Computed values

PbBi2Ca (P4/mmm)
functional: GGA-PBEsol
volume: 29.5 Å³ per atom

InCu2YO4 (C2/m)
functional: MS2
remark: doubtful: it includes the strain energy of another functional's geometry
formation energy: -1.74 eV per atom